Q: What does r2SCAN+rVV10 give for Cs2HgSiTe4 (space group I-42m)?
A: The electric field gradient (EFG) Vzz at tellurium nuclei is 46.4 ×10²¹ V/m² and the EFG asymmetry parameter η at the Te site is 0.89.

Q: What does r2SCAN+rVV10 give for CH7N3O4S (space group P21/c)?
A: The ΔHf is -0.79 eV per atom.

Q: What does r2SCAN meta-GGA give for MgAgZn2 (space group I-4m2)?
A: The worst-axis ρ0λ is 11.3 ×10⁻¹⁶ Ω m².

Task: estimate the r2SCAN meta-GGA result for Er2Ni2In (space group P4/mbm).
Answer: N_5d(EF) of Er in states/(eV·Er atom) 0.51, N_3d(EF) of Ni in states/(eV·Ni atom) 0.40, N_5s(EF) of In in states/(eV·In atom) 0.030 and N_5p(EF) of In in states/(eV·In atom) 0.58

Q: What does r2SCAN meta-GGA give for Zr6ON (space group R-3)?
A: The shear elastic modulus is 66.8 GPa, the E is 173 GPa, the Poisson's coefficient ν is 0.29, the calculated density is 6.61 g/cc, the inverse volume compressibility is 139 GPa and the Ranganathan–Ostoja-Starzewski anisotropy index is 0.35.

Q: What does r2SCAN meta-GGA give for FePd4CuGa2 (space group P4/mmm)?
A: The maximum local spin magnetic moment μ_spin within a sphere is 3.23 μ_B.

Task: estimate the HSE06 hybrid DFT result for CsPbFe2Br8 (space group Cm).
Answer: computed smallest valence-to-conduction band separation at the same k-point 1.90 eV and computed Eg^SOC 1.88 eV

Q: What does r2SCAN meta-GGA give for La3Mg2Rh3 (space group P63/mcm)?
A: The Bader volume averaged over La sites is 24.6 Å³, the Bader volume averaged over Mg sites is 7.1 Å³ and the Bader volume averaged over Rh sites is 30.9 Å³.